A titanium-on-zinc substitution in rhombohedral ZnInGaO4 (space group R3m, no. 160) (ordered host, 1×10²⁰ defects per cm³ in charge state +2, excluding free-carrier scattering) was studied in r2SCAN + T-matrix and Boltzmann transport (remark: this method missed its lab check on dopants that give free carriers; the defect's scattering is probably a little low; the real, disordered material conducts heat much less well), where its mean phonon-defect scattering rate (0.5 THz) equals 0.011 ns⁻¹ and its mean phonon-defect scattering rate (1.5 THz) equals 2.3 ns⁻¹.

A Zn atom (bonded to 4 O at 1.87 to 2.19 Å) in a-InZnO (In:Zn = 1:1) (pristine, quenched model 6) was studied in r²SCAN (remark: such values missed their lab check; a learned potential made the glass), where its quadrupole coupling C_Q of ⁶⁷Zn equals 27.7 MHz and its field-gradient asymmetry η equals 0.84.

Within transition-state theory on r2SCAN+rVV10, the reaction Ge-Se + HCl → Ge-Cl + H-Se of one molecule with one Ge-Se bond in amorphous phase of GeSe2 (single reaction site picked for a low TS: breaking bond 2.44 Å, first shell of attacked Ge 2 Se, first shell of leaving Se 2 Ge, angle at leaving atom 94°) (remark: not checked against measurements; a learned potential made the glass; the attacked bond doesn't fully break; no tunnelling or back reaction) is found to have a log10 of the prefactor in s⁻¹ (including the zero-point term, 900 °C) of 12.9.

Within r2SCAN+rVV10, the reaction Si-N + HCl → Si-Cl + H-N of one molecule with one Si-N bond in amorphous Si4O5N2 (at one 1.73 Å bond picked as typical, with the attacked Si bonded to 2 O and 2 N, and the leaving N to 3 Si at angles of 107° and 129° to the bond, in the product) (remark: a learned potential made the glass; the attacked bond doesn't fully break) is found to have a Bader charge of the attacked Si of 3.14 e, a Bader charge of the leaving N of -2.06 e, a Bader charge of the molecule's Cl of -0.75 e and a Bader charge of the transferred H of 0.49 e.

Within r²SCAN, Ag_i migration in orthorhombic RhSi (space group Pnma, no. 62) (b is the shortest and c the longest lattice vector) is found to have a Bader charge of Ag (at the transition state) of -0.81 e, a magnetic moment of Ag (at the transition state) of 0 μB, a relaxation volume (at the transition state) of 22.7 Å³, a shortest Ag-Si distance (at the transition state) of 2.24 Å and a shortest Ag-Rh distance (at the transition state) of 2.56 Å.

Within LDA on r2SCAN+rVV10 geometries, an unsupported (0001)-oriented slab of 6 cation layers from the P-3m1 hexagonal polymorph of La2O3 (indexed on a 3.9 × 3.9 × 6.1 Å cell, 2×2 cell, bare, doped with 1 Si for La and 1 N for O per 53 Å² cell, dopants in the second cation layer) (remark: not checked against measurements) is found to have a solution energy (taking up α-cristobalite and NH3 and giving off hexagonal La2O3 and H2O) of 3.277 eV per Si and a change on doping in the vacuum-level step (face near the dopants minus far face) of 0.36 eV.

Within r²SCAN, three-coordinate B bonded to three Si atoms in place of a dangling-bond C near the boundary between SiO2 and the ±(0001) faces of 4H-SiC (d = 1.0 Å into 4H-SiC, interface 2: SiO2/C-face 4H-SiC(000-1)) (remark: one site in one model; one charge is only metastable; the same calculation in HSE06 missed its lab check) is found to have a transition level above valence band of 4H-SiC (-1/-2) of 3.27 eV.

the aqueous conversion of [WO2(H2SiO4)(H3SiO4)(OH)(H2O)]²⁻ (distorted octahedral, singlet, ligand bound by 2 O, protonated at O ×5) to [WO3(H3SiO4)2]²⁻ (trigonal bipyramidal, singlet, ligand bound by 2 O, protonated at O ×6) (balanced by liquid water; ligand, in any protonation state: silicate) was studied in PBE0-D3(BJ)/SMD//B3LYP-D4 with no outer waters (remark: not checked against measurements), where its standard Gibbs energy change at 25 °C equals -10.5 kJ/mol.

A defect pair of an oxygen interstitial and a phosphorus-on-germanium substitution in zinc-blende SiGe (an ordered alloy, charge 0, spin 1/2, about Cs symmetry, nucleus: Si with 1 P at 2.31 Å and 3 Ge at 2.39 to 2.41 Å, 2.31 Å from the atom with the most spin) was studied in HSE (remark: this charge is never the stable one; probably depends on the cell's size; sensitive to the k-mesh; the isotropic part lacks core polarization), where its principal ²⁹Si hyperfine value (smallest in size) equals -27.2 MHz, its principal ²⁹Si hyperfine value (middle in size) equals -27.5 MHz and its principal ²⁹Si hyperfine value (largest in size) equals -37.6 MHz.

Within GGA-PBEsol, rock salt AlN with In on 12.5% of the cation sites and Y on 12.5% of the cation sites (stress-free, one quasi-random Al36In6Y6N48 cell) (remark: not checked against measurements) is found to have a lattice constant a of 4.270 Å.

The reaction Zr* + 4 F* + 2 NMe3(g) → ZrF4(NMe3)2(g) at the added Zr atom (originally bonded to 6 F) on β-ZrF4(100) with one ZrF4 adunit (1.54 nm² surface cell) was studied in HSE06-D3(BJ)//r2SCAN+rVV10 (remark: not checked against measurements), where its overall reaction energy per atom removed equals -0.32 eV.

A C atom (bonded to 2 H, N and C) of intact adsorbed BuNH2 on clean (110) surface of tungsten (coverage 0.88 × 10¹⁴ cm⁻²) was studied in RPBE ΔSCF on r2SCAN+rVV10 geometries (remark: its lab check passed, but had no case like this), where its core-level C 1s binding energy (from the Fermi level, calibrated to one measured line) equals 285.95 eV.